DFT results

* the gas-phase dissociative ionization e⁻ + SnF(dmamp) → Sn(dmamp) + F⁺ + 2 e⁻, dmamp: 1-dimethylamino-2-methyl-2-propoxo: PBE0-D3(BJ)//ωB97X-D3(BJ) (remark: not checked against measurements) thermodynamic threshold (T = 0 K) 22.75 eV
* gas-phase dissociative ionization e⁻ + InMe2(OiPr) → InMe2⁺ + OiPr + 2 e⁻: r2SCAN-D4//ωB97X-D3(BJ) (remark: not checked against measurements) thermodynamic threshold (T = 0 K) 9.14 eV
* dipolar dissociation (DD) channel e⁻ + RhOBr → Br⁻ + [RhO]⁺ + e⁻ (gas phase): r2SCAN-D4//ωB97X-D3(BJ) (remark: not checked against measurements) thermodynamic threshold (T = 0 K) 8.54 eV
* gas-phase ion-pair formation e⁻ + (CH2SiCl2)2 → C2H4Cl3Si2⁺ (SMILES Cl[Si]1C[Si](Cl)(Cl)C1) (rearranged) + Cl⁻ + e⁻, parent molecule: 1,1,3,3-tetrachloro-1,3-disilacyclobutane: r2SCAN-D4//ωB97X-D3(BJ) (remark: not checked against measurements) thermodynamic threshold (T = 0 K) 8.34 eV
* the gas-phase dissociative electron attachment e⁻ + RuCl2(OH) → RuCl(OH)⁻ + Cl: PBE0-D3(BJ)//ωB97X-D3(BJ) (remark: not checked against measurements; a ground state's spin is unsure) thermodynamic threshold (T = 0 K) 0.81 eV
* gas-phase negative ion formation via e⁻ + Ru(O)H2 → RuH2 + O⁻: r2SCAN-D4//ωB97X-D3(BJ) (remark: not checked against measurements) thermodynamic threshold (T = 0 K) 4.01 eV
* dissociative ionization of gaseous CF3SH by electron impact to give rearranged CF3S⁺, neutral H and 2 outgoing electrons, parent molecule: trifluoromethanethiol: CCSD(T)//ωB97X-D3(BJ) (remark: not checked against measurements) thermodynamic threshold (T = 0 K) 13.32 eV
* gas-phase negative ion formation via e⁻ + MoCl(CO) → Mo(CO) + Cl⁻: r2SCAN-D4//ωB97X-D3(BJ) (remark: not checked against measurements) thermodynamic threshold (T = 0 K) 1.23 eV
* the gas-phase ion-pair formation e⁻ + HfHCl3 → HfCl3⁺ + H⁻ + e⁻: ωB97M-V//ωB97X-D3(BJ) (remark: not checked against measurements) thermodynamic threshold (T = 0 K) 10.30 eV
* gas-phase dissociative electron attachment e⁻ + AlH2(OEt) → AlH2 + OEt⁻: PBE0-D3(BJ)//ωB97X-D3(BJ) (remark: not checked against measurements) thermodynamic threshold (T = 0 K) 3.16 eV
* gas-phase dissociative ionization e⁻ + Ir(Me-amd)(CO)2 → Ir(Me-amd)(CO)⁺ + CO + 2 e⁻, Me-amd: N,N'-dimethylacetamidinato: PBE0-D3(BJ)//ωB97X-D3(BJ) (remark: not checked against measurements) thermodynamic threshold (T = 0 K) 9.71 eV
* fragmentation of an isolated SiCl(OSiH3) molecule into SiCl⁻ and SiH3O upon electron attachment: CCSD(T)//ωB97X-D3(BJ) (remark: not checked against measurements) thermodynamic threshold (T = 0 K) 4.31 eV